Calculated properties

HSEsol run on Zr11VO24 in Pmm2, #25, +3% equibiaxial strain in (001) finished: magnetization M = 0.0 μB/atom
DFT (PBE) run on CoPtGeSi in Pm, #6 finished: V/N = 14 Å^3/atom